Simulation summary

At the r²SCAN+rVV10 level, a (100)-oriented surface of NaAgIn2Te4 (I-42m) (9.6 Å thick film) shows an EA of 4.05 eV.
At the DFT-r2SCAN level, the (11-20) surface of Sc2CS (P63/mmc) (5.1 Å film) shows a specific surface energy of 1.94 J m⁻².
At the HSE06+D3 level, a freestanding sheet of PbZnTe2 (R3m) (2-layer slab) shows an avg. NN distance r_NN of 2.776 Å, a thickness t measured between outermost atomic centres of 13.80 Å and an average interlayer distance d of 8.641 Å.
According to DFT-PBEsol, a (001) surface slab of Y5Ir2 (ca. 7 Å thick, outermost iridium exchanged for copper) has a density of electronic states g(E) within roughly 0.2 eV on either side of the Fermi level of 1.262 states/eV per atom.
At the DFT-PBEsol level, C replacing N (CN) (site 1 of 3) in Al5BN3As3 (P3m1) (1 in every 12 substituted) (remark: doubtful) shows a substitution energy of 1.36 eV.
At the DFT-r2SCAN level, a (110)-oriented surface of Y3RuAu2 (P4/mmm) (9.8 Å thick film) shows a workfunction of 3.43 eV.
According to DFT-r2SCAN, a (001)-oriented surface of Ba2PbF6 (Immm) (12.8 Å thick film) has a specific surface energy of 0.51 J m⁻².
At the HSE03+SOC level, a (100)-oriented surface of Pt4CuSn (C2/m) (6.6 Å thick film) shows a calculated bandgap energy of 0.00 eV.
At the HSEsol+SOC level, a (110)-oriented surface of ZrAuGa (Pnma) (6.9 Å thick film) (remark: doubtful: it includes the strain energy of another functional's geometry) shows a specific surface energy of 1.98 J m⁻².
According to DFT-r2SCAN, magnesium germanide (P4/nmm) has a lattice parameter a of 4.200 Å and a lattice parameter c of 6.918 Å.
At the TM level, substitutional vanadium in copper (Fm-3m) (V doping level: 3.7%) (remark: doubtful: the cell isn't fully relaxed) shows a density of electronic states g(E) within roughly 0.4 eV on either side of the Fermi level of 0.403 states/eV per atom, a spin polarization near E_F of 16.32 %, a total spin moment per cell of 2.336 μB and a maximum local spin moment of 1.755 μB.
At the DFT-r2SCAN level, InSn (I41/amd) (remark: doubtful) shows a density of electronic states g(E) within roughly 0.2 eV on either side of the Fermi level of 0.450 states/eV per atom.
According to DFT-HSE06, the (100) surface of Nb8V2Mo (C2/m) (7.5 Å film) has a density of electronic states g(E) within roughly 0.2 eV on either side of the Fermi level of 0.923 states/eV per atom.
At the DFT-HSE06 level, a (100)-oriented surface of SrPdRuGe2 (I-4m2) (4.2 Å thick film) shows a workfunction of 3.89 eV.
According to PET-OMat-S (machine-learned potential), Sc5SiTe4 (I4/m) (remark: without LO-TO splitting) has an ω_max(Γ) of 363 cm⁻¹.
According to PET-MAD-S 1.6 (machine-learned potential), GaAlNAs (Pmn21) has an incompressibility of 116 GPa.